Calculated properties

[r2SCAN meta-GGA] Sc2SbTe in R-3m, #166, (10-14) slab: E_vac − EF = 3.5 eV